DFT results

| Compound | System | Method | Remark | Result |
|---|---|---|---|---|
| OH-terminated α-cristobalite SiO2(101) bearing 4.9 single Si–OH groups per square nanometer | O atom (in C9H22O4V; bonded to H and V; accepting 2 H bonds from O, donating an H bond to O) of the adsorbed product of the step O-H* + VO(OiPr)3 → O-V(OH)(OiPr)3*, θ = 0.61 nm⁻² | HSE06 ΔSCF on r²SCAN+rVV10 geometries | its lab check passed, but had no case like this; the product may have lower forms | core-level O 1s binding energy (from the vacuum level of the adsorbate-free surface, calibrated to one measured line) 537.14 eV; core-level O 1s binding-energy shift (relative to the substrate's own line) -0.81 eV |
| clean m-ZrO2(-111) | surface O atom (bonded to 2 Zr, and to Al of the adsorbate; level with the adsorbate-free surface's top heavy atom) beside intact adsorbed AlMe2Cl, θ = 0.75 nm⁻² | HSE06 ΔSCF on r²SCAN+rVV10 geometries | its lab check passed, but had no case like this | core-level O 1s binding energy (from the vacuum level of the adsorbate-free surface, calibrated to one measured line) 535.11 eV; core-level O 1s binding-energy shift (relative to the substrate's own line) -0.07 eV |
| aminated m-HfO2(001) with 3.8 bridging NH2/nm² and 3.8 bridging OH/nm² | surface O atom (bonded to 2 Hf, and to B of the adsorbate; 0.2 Å below the adsorbate-free surface's top heavy atom) beside intact adsorbed BCl3, θ = 0.95 nm⁻² | HSE06 ΔSCF on r²SCAN+rVV10 geometries | its lab check passed, but had no case like this; the surface is metastable, as it has a lower form | core-level O 1s binding energy (from the vacuum level of the adsorbate-free surface, calibrated to one measured line) 535.73 eV; core-level O 1s binding-energy shift (relative to the substrate's own line) 1.03 eV |
| hydroxylated anatase TiO2(001), with 4.7 terminal OH per nm² | O atom (bonded to C, and to Ti of the surface; accepting an H bond from O) of intact adsorbed acetylacetone (enol), coverage 0.78 per nm² | PBEsol ΔSCF on r²SCAN+rVV10 geometries | the real surface's full reconstruction is left out | core-level O 1s binding energy (from the vacuum level of the adsorbate-free surface, calibrated to one measured line) 537.61 eV; core-level O 1s binding-energy shift (relative to the substrate's own line) 1.92 eV |
| hydroxylated wurtzite ZnO(0001), with 5.6 bridging OH per nm² | O atom (in C2H7InNO; bonded to H and In) of the adsorbed product of the step O-In(NMe2)2* + H2O → O-In(NMe2)(OH)* + HNMe2 (earlier: In(NMe2)3 monomer binds at O-H and loses NMe2 as HNMe2), coverage 0.92 per nm² | r²SCAN ΔSCF on r²SCAN+rVV10 geometries | its lab check passed, but had no case like this; the slab has an unscreened polarization field; the slab's own field lowers the top's lines by roughly 0.2 eV against the substrate's; the product may have lower forms | core-level O 1s binding energy (from the vacuum level of the adsorbate-free surface, calibrated to one measured line) 534.10 eV; core-level O 1s binding-energy shift (relative to the substrate's own line) 0.83 eV; initial-state part of the O 1s shift (relative to the substrate's own line) -0.59 eV |